First-principles data

rev-vdW-DF2 run on monoclinic VTeI (P2₁/m, no. 11) finished: formation enthalpy = -0.5 eV per atom
PBEsol run on monoclinic In₆P₄SbAs (Pm, no. 6) finished: computed E_gap = 0.0 eV